According to LAK, rhombohedral C2NiO6Pb (R-3m, rhombohedral) (5 GPa) (remark: doubtful) has an electron effective mass of 1.80 electron masses.
According to GGA-PBEsol, SrCu2O2 (I41/amd) (+2.25% uniaxial strain along [110]) has an electron effective mass of 0.33 electron masses.
According to GGA-PBEsol, tetragonal N4Rb2TiW (I-4, tetragonal) (+2% (001) biaxial strain) has an electron effective mass of 0.56 electron masses.
According to rVV10, C26H26I2N2S3 (P-1) has an electron effective mass of 1.70 electron masses.
According to HSE06+D3(BJ), monoclinic C6H4Br2O2S (Pc, monoclinic) (+1% (001) biaxial strain) has an electron effective mass of 0.95 electron masses.
At the r²SCAN level, monoclinic GeO4Sn (C2, monoclinic) shows an electron effective mass of 0.48 electron masses.
According to r2SCAN-L, monoclinic C6H9N3S2 (P2_1, monoclinic) (+1.2% (001) biaxial strain) has an electron effective mass of 2.78 electron masses.
At the GGA-PBEsol level, Y2GdScS6 (C2/m) shows an electron effective mass of 0.49 electron masses.
According to rev-vdW-DF2, In7GaSe4S4 (P3m1) (at 0.5 GPa) has an electron effective mass of 0.10 electron masses.
At the r2SCAN+D3(BJ) level, monoclinic C6H3F3 (C2/c, monoclinic) (1 GPa) shows an electron effective mass of 2.70 electron masses.
At the mBJ level, InAlSb2 (R3m) (+1% biaxial strain in the (0001) plane) shows an electron effective mass of 0.07 electron masses.
At the WC level, RaMgAsH (P3m1) shows an electron effective mass of 0.30 electron masses.
According to r²SCAN, NaSrCoH6 (F-43m) has an electron effective mass of 0.75 electron masses.
According to GGA-PBEsol, orthorhombic AgCNSe (Pnnm, orthorhombic) (-2.4% (010) biaxial strain) has an electron effective mass of 0.50 electron masses.
At the GGA-PBEsol level, hexagonal Br3Y (P6_3/m, hexagonal) (cell parameters taken from CeBr3) shows an electron effective mass of 1.34 electron masses.
According to r²SCAN, LuLiSSe (C2/m) has an electron effective mass of 0.63 electron masses.
At the GGA-PBEsol level, orthorhombic Al4AsNP2 (Pmm2, orthorhombic) (remark: doubtful) shows an electron effective mass of 0.21 electron masses.
At the mBJ level, monoclinic CdRb4SiSnZn (Cm, monoclinic) shows an electron effective mass of 0.78 electron masses.
At the DFT-LDA level, Pb2ZrTiO6 (Pmm2) (remark: doubtful) shows an electron effective mass of 1.02 electron masses.
At the LAK level, BaAl2ZrO6 (P4/mmm) shows an electron effective mass of 0.70 electron masses.
According to r2SCAN+rVV10, monoclinic C2N4O4S3 (C2/c, monoclinic) (-3% (001) biaxial strain) has an electron effective mass of 2.46 electron masses.
According to GGA-PBEsol, rhombohedral BiCd2O6Sc (R3, rhombohedral) has an electron effective mass of 0.24 electron masses.
At the MS0 level, trigonal Cl2O6P2Zr (P-3m1, trigonal) (remark: doubtful) shows an electron effective mass of 1.35 electron masses.
According to r²SCAN, spinel Li2MoO4 has an electron effective mass of 2.34 electron masses.
According to HSE06+D3, CCl2F2 (Fdd2) (at 1 GPa) has an electron effective mass of 2.43 electron masses.
At the GLLB-SC level, Zn3SeTe2 (C222) (+1.5% biaxial strain in the (001) plane, other dimensions held) shows an electron effective mass of 0.05 electron masses.
At the r²SCAN level, orthorhombic Mg8SeTe7 (Pmm2, orthorhombic) (+3% [010] uniaxial strain) shows an electron effective mass of 0.23 electron masses.
According to r²SCAN, SnSO3 (P21/m) (on the lattice of PbSO3) has an electron effective mass of 0.69 electron masses.
At the GGA-PBEsol level, tetragonal HgRb2Se4Sn (I-42m, tetragonal) (cell parameters taken from K2HgSnSe4) shows an electron effective mass of 0.35 electron masses.
At the TASK level, ZnYGaSe2Te2 (C2) shows an electron effective mass of 0.49 electron masses.
According to HSE, trigonal Cd2PbSeTe2 (P3m1, trigonal) (2 GPa) has an electron effective mass of 0.67 electron masses.
In experiments on unstrained CdTe (zincblende, F-43m), the electron mass is 0.1 m_e (300 K). At the DFT-LDA level, wurtzite CdTe (P6_3mc, hexagonal) (shear strain of +3.6% between the [11-20] and [1-100] directions) shows an electron effective mass of 0.06 electron masses.